DFT results

We ran r2SCAN meta-GGA on a Zn atom (bonded to 4 O; 2.47 Å from the defect) at an O vacancy (charge +2; the missing O was bonded to 1 In and 3 Zn; nearest metals Zn at 2.0 Å, Zn at 2.5 Å, In at 2.5 Å, Zn at 2.9 Å and Zn at 3.2 Å) in low-density a-InGaZnO4 (ρ = 4.75 g/cm³) (remark: not checked against measurements; a learned potential made the glass; without the cell's charged background, about 0.2 eV higher per unit of positive charge; with the core hole its sign may differ) and found that its initial-state Zn 1s binding-energy shift (relative to its element's mean in the defect-free film) is 0.28 eV and its initial-state Zn 1s binding-energy shift (relative to the same atom without the defect) is 0.13 eV. We ran r2SCAN meta-GGA on a Zn atom (bonded to 4 O; 3.44 Å from the defect) at an O vacancy with one H 2.9 Å away (charge -1; as H on metal; the missing O was bonded to 4 Zn; the metals nearest to the vacant site are Zn at 1.5 Å, Zn at 1.6 Å, Zn at 1.8 Å, Zn at 2.3 Å and Zn at 3.2 Å) in a-InZnO (In:Zn = 1:2) (remark: not checked against measurements; a learned potential made the glass; it may ionize in a larger cell; metals trap two of the electrons, and in HSE06 such forms are almost never as stable as charge +1; without the cell's charged background, about 0.2 eV higher per unit of positive charge; with the core hole its sign may differ) and found that its initial-state Zn 1s binding-energy shift (relative to its element's mean in the defect-free film) is -0.21 eV and its initial-state Zn 1s binding-energy shift (relative to the same atom without the defect) is 0.07 eV. When a Zn atom (with a share of the trapped electrons; neighbours O at 1.89, 1.95 and 2.09 Å; nearest metal In at 2.61 Å; 3.49 Å from the defect) at interstitial H (charge -1; as a hydroxyl; nearest metals Ga at 2.3 Å, Ga at 2.5 Å, Ga at 2.5 Å, Ga at 2.9 Å and In at 3.3 Å) in amorphous In-Ga-Zn-O (In:Ga:Zn = 1:4:1) is calculated with r2SCAN meta-GGA (remark: not checked against measurements; a learned potential made the glass; metals trap two of the electrons, and in HSE06 such forms are almost never as stable as charge +1; includes a lasting rearrangement of the glass; without the cell's charged background, about 0.2 eV higher per unit of positive charge; with the core hole its sign may differ), the initial-state Zn 1s binding-energy shift (relative to its element's mean in the defect-free film) is 0.41 eV and the initial-state Zn 1s binding-energy shift (relative to the same atom without the defect) is 0.19 eV. We ran r2SCAN meta-GGA on a Zn atom (bonded to 4 O; to 3 O without the defect; 3.93 Å from the defect) at an O vacancy holding one H (charge +1; as H on metal; the missing O was bonded to 2 Ga and 1 Zn; nearest metals Ga at 1.7 Å, Zn at 3.0 Å, Ga at 3.0 Å, Ga at 3.2 Å and Ga at 3.5 Å) in a-GaZnO (Ga:Zn = 2:1) (remark: not checked against measurements; a learned potential made the glass; includes a lasting rearrangement of the glass; without the cell's charged background, about 0.2 eV higher per unit of positive charge; with the core hole its sign may differ) and found that its initial-state Zn 1s binding-energy shift (relative to its element's mean in the defect-free film) is 0.01 eV and its initial-state Zn 1s binding-energy shift (relative to the same atom without the defect) is -0.33 eV. We ran r2SCAN meta-GGA on a Zn atom (bonded to 4 O; 2.90 Å from the defect) at interstitial H (charge +1; as a hydroxyl; nearest metals Zn at 2.4 Å, In at 2.7 Å, In at 2.7 Å, Zn at 2.9 Å and Zn at 3.0 Å) in amorphous In-Ga-Zn oxide (In:Ga:Zn = 2:1:3) (remark: not checked against measurements; a learned potential made the glass; without the cell's charged background, about 0.2 eV higher per unit of positive charge; with the core hole its sign may differ) and found that its initial-state Zn 1s binding-energy shift (relative to its element's mean in the defect-free film) is -0.03 eV and its initial-state Zn 1s binding-energy shift (relative to the same atom without the defect) is 0.12 eV. When a Zn atom (bonded to 4 O; 3.49 Å from the defect) at an O vacancy (charge +2; the missing O was bonded to 1 In and 3 Zn; nearest metals Zn at 2.2 Å, Zn at 2.2 Å, In at 2.6 Å, Zn at 2.6 Å and Zn at 3.5 Å) in a-InZnO (In:Zn = 1:3) is calculated with r2SCAN meta-GGA (remark: not checked against measurements; a learned potential made the glass; without the cell's charged background, about 0.2 eV higher per unit of positive charge; with the core hole its sign may differ), the initial-state Zn 1s binding-energy shift (relative to its element's mean in the defect-free film) is -0.07 eV and the initial-state Zn 1s binding-energy shift (relative to the same atom without the defect) is 0.07 eV. We ran r2SCAN meta-GGA on a Zn atom (bonded to 4 O; 3.07 Å from the defect) at an O vacancy (charge +2; the missing O was bonded to 2 In and 1 Zn; nearest metals Zn at 2.3 Å, In at 2.3 Å, In at 2.5 Å, Zn at 3.0 Å and Zn at 3.1 Å) in a-InZnO (In:Zn = 5:1) (remark: not checked against measurements; a learned potential made the glass; without the cell's charged background, about 0.2 eV higher per unit of positive charge; with the core hole its sign may differ) and found that its initial-state Zn 1s binding-energy shift (relative to its element's mean in the defect-free film) is -0.29 eV and its initial-state Zn 1s binding-energy shift (relative to the same atom without the defect) is -0.04 eV. When a Zn atom (bonded to 4 O; 2.42 Å from the defect) at interstitial H (charge +1; as a hydroxyl; nearest metals Zn at 2.4 Å, Zn at 2.4 Å, Zn at 2.6 Å, Zn at 2.6 Å and In at 2.7 Å) in a-InZnO (In:Zn = 1:5) is calculated with r2SCAN meta-GGA (remark: not checked against measurements; a learned potential made the glass; without the cell's charged background, about 0.2 eV higher per unit of positive charge; with the core hole its sign may differ), the initial-state Zn 1s binding-energy shift (relative to its element's mean in the defect-free film) is 0.30 eV and the initial-state Zn 1s binding-energy shift (relative to the same atom without the defect) is 0.18 eV. We ran r2SCAN meta-GGA on a Zn atom (bonded to 4 O; 3.26 Å from the defect) at interstitial H (charge +1; as a hydroxyl; nearest metals Zn at 2.5 Å, In at 2.6 Å, In at 2.7 Å, Zn at 2.9 Å and In at 3.1 Å) in amorphous In-Ga-Zn oxide (In:Ga:Zn = 2:1:2) (remark: not checked against measurements; a learned potential made the glass; without the cell's charged background, about 0.2 eV higher per unit of positive charge; with the core hole its sign may differ) and found that its initial-state Zn 1s binding-energy shift (relative to its element's mean in the defect-free film) is -0.52 eV and its initial-state Zn 1s binding-energy shift (relative to the same atom without the defect) is 0.03 eV. We ran r2SCAN meta-GGA on a Zn atom (bonded to 5 O; to 4 O without the defect; 2.76 Å from the defect) at interstitial H (charge +1; as a hydroxyl; nearest metals Zn at 2.4 Å, In at 2.6 Å, Zn at 2.8 Å, Ga at 3.2 Å and Ga at 3.4 Å) in amorphous In-Ga-Zn-O (In:Ga:Zn = 3:2:1) (remark: not checked against measurements; a learned potential made the glass; without the cell's charged background, about 0.2 eV higher per unit of positive charge; with the core hole its sign may differ) and found that its initial-state Zn 1s binding-energy shift (relative to its element's mean in the defect-free film) is -0.07 eV and its initial-state Zn 1s binding-energy shift (relative to the same atom without the defect) is -0.21 eV. When a Zn atom (neighbours O at 1.91, 1.95 and 1.99 Å; H at 1.78 Å; nearest metal Zn at 2.88 Å; 1.78 Å from the defect) at an O vacancy holding one H (charge +1; as H on metal; the missing O was bonded to 4 Zn; nearest metals Zn at 1.6 Å, Zn at 2.0 Å, Zn at 2.1 Å, Zn at 2.9 Å and Zn at 3.5 Å) in a-GaZnO (Ga:Zn = 1:5) is calculated with r2SCAN meta-GGA (remark: not checked against measurements; a learned potential made the glass; without the cell's charged background, about 0.2 eV higher per unit of positive charge; with the core hole its sign may differ), the initial-state Zn 1s binding-energy shift (relative to its element's mean in the defect-free film) is 0.46 eV and the initial-state Zn 1s binding-energy shift (relative to the same atom without the defect) is 0.76 eV. When a Zn atom (neighbours O at 1.84, 1.88 and 1.89 Å; nearest metal Zn at 2.94 Å; 2.34 Å from the defect) at an O vacancy (charge +2; the missing O was bonded to 1 In and 3 Zn; nearest metals Zn at 2.2 Å, In at 2.3 Å, Zn at 2.3 Å, Zn at 2.9 Å and Zn at 3.7 Å) in amorphous In-Ga-Zn-O (In:Ga:Zn = 5:1:6) is calculated with r2SCAN meta-GGA (remark: not checked against measurements; a learned potential made the glass; includes a lasting rearrangement of the glass; without the cell's charged background, about 0.2 eV higher per unit of positive charge; with the core hole its sign may differ), the initial-state Zn 1s binding-energy shift (relative to its element's mean in the defect-free film) is 1.02 eV and the initial-state Zn 1s binding-energy shift (relative to the same atom without the defect) is 1.06 eV.